## gaseous HC3N, name: cyanoacetylene
ωB97X-D3(BJ) results
Hirshfeld charge on the CH group: 0.10 e
least positive Hirshfeld charge on one C atom that bears no H: -0.03 e
most positive Hirshfeld charge on one C atom that bears no H: 0.11 e
Hirshfeld charge on the N atom: -0.19 e

## gaseous nacnac⁻, singlet, anion of: the neutral radical of the N,N'-dimethyl-2,4-pentanediiminato ligand
ωB97X-D3(BJ) results
Hirshfeld charge on the CH group: -0.20 e